Calculated properties

Q: What does rev-vdW-DF2 give for a single Zn adatom on Si(111), with one H on each top Si atom (remark: the same calculation in r2SCAN+rVV10 missed its lab check on barriers)?
A: The adatom migration barrier for hopping in the most favourable direction is 0.006 eV.

Q: What does rev-vdW-DF2 give for a lone niobium adatom on the graphene surface (remark: the same calculation in r2SCAN+rVV10 missed its lab check on barriers; assumes that the spin changes freely along the path; functionals disagree on its spin)?
A: The adatom migration barrier for hopping in the most favourable direction is 0.361 eV.

Q: What does RPBE give for a palladium adatom on silver (111) (remark: the same calculation in r2SCAN+rVV10 missed its lab check on barriers)?
A: The adatom migration barrier for hopping in the most favourable direction is 0.045 eV.

Q: What does PBEsol give for a titanium adatom on ruthenium (0001) (remark: the same calculation in r2SCAN+rVV10 missed its lab check on barriers)?
A: The adatom migration barrier for hopping in the most favourable direction is 0.385 eV.

Q: What does PBEsol give for a single Ir adatom on Ir(111) with Zn in a quarter of its top layer (remark: not checked against measurements; the added element's arrangement is assumed)?
A: The adatom migration barrier for hopping in the most favourable direction is 0.743 eV and the exchange diffusion barrier with a surface atom is 1.215 eV.

Task: estimate the RPBE result for a single Mo adatom on Cl-covered Cu(100) (θ_Cl = 0.25 ML) (remark: not checked against measurements; the added element's arrangement is assumed).
Answer: adatom migration barrier for hopping in the most favourable direction 1.865 eV

Task: estimate the rev-vdW-DF2 result for a single Mo adatom on monolayer MoS2 under 1.5% of biaxial tension (remark: the same calculation in r2SCAN+rVV10 missed its lab check on barriers; the adatom is metastable, as it's lower once it enters or rearranges the surface; assumes that the spin changes freely along the path).
Answer: adatom migration barrier for hopping in the most favourable direction 0.692 eV

Task: estimate the RPBE result for a gold adatom on tantalum (110) (remark: the same calculation in r2SCAN+rVV10 missed its lab check on barriers).
Answer: adatom migration barrier for hopping in the most favourable direction 0.341 eV

Task: estimate the r2SCAN+rVV10 result for a single Rh adatom on Rh(111) under 3% of biaxial tension (remark: not checked against measurements; functionals disagree on its spin; the slab's magnetism may be an artefact).
Answer: adatom migration barrier for hopping in the most favourable direction 0.228 eV

Task: estimate the rev-vdW-DF2 result for a single Ir adatom on bare CoSi2(111), ending in a Si-Co-Si trilayer (remark: the same calculation in r2SCAN+rVV10 missed its lab check on barriers).
Answer: adatom migration barrier for hopping in the most favourable direction 2.182 eV

Task: estimate the r2SCAN+rVV10 result for a single Ti adatom on Mo(100) (remark: this method missed its lab check on barriers; the slab's magnetism may be an artefact).
Answer: adatom migration barrier for hopping in the most favourable direction 0.730 eV

Q: What does RPBE give for an aluminum adatom on titanium (0001) (remark: the same calculation in r2SCAN+rVV10 missed its lab check on barriers)?
A: The adatom migration barrier for hopping in the most favourable direction is 0.089 eV.